Simulation summary

compound; symmetry; method; remark; result; measured
NaFeO2; C2221, orthorhombic; r2SCAN+U; -; "ρ_calc 2.86 g/cc; energy above the lowest-energy combination of other phases 125 meV per atom"; NaFeO2 (phase not stated): density 4.05 g/cm³
BeP2O6; P21/c, monoclinic; DD-r2SCANH; -; energy by which the lowest direct gap exceeds the band gap with the DD-r2SCANH functional 0.03 eV; -
CsK2As; Fm-3m, cubic; r2SCAN+rVV10; -; "ρ_calc 3.47 g/cc; energy above the lowest-energy combination of other phases -8 meV per atom; atomization energy per atom 1.90 eV per atom"; -
Ni4Zn; I4/m, tetragonal; r²SCAN; -; V/N 10.9 Å³/atom; -
C8N4S8; P-1, triclinic; r2SCAN+D4; -; magnetic moment per atom 0.00 μ_B/atom; -
Nb3B4; Immm, orthorhombic; PBE; -; formation enthalpy -0.80 eV per atom; -
NaNiInF6; P321, trigonal; r2SCAN+U; -; "ρ_calc 4.51 g/cc; energy above the lowest-energy combination of other phases 26 meV per atom"; -
TiWC2; R-3m, rhombohedral; PBE; -; "rigidity modulus 216 GPa; tensile modulus 527 GPa"; -
Y5Si3Te12; P2/m, monoclinic; HSE06; -; calculated VBM–CBM gap 1.31 eV; -
KPrS2; R-3m, rhombohedral; HSEsol; 4f moments left out; magnetic moment per atom 0.00 μ_B/atom; -
CsNaRuO3; Cmcm; r²SCAN; -; "maximum atomic magnetic moment μ_max 0.92 Bohr magnetons; magnetization 0.00 T; energetic preference for ferromagnetism over the lowest-lying alternative ordering -22 meV per magnetic atom"; -
NaPd3; Pm-3m; PBE; -; formation enthalpy 0.00 eV per atom; -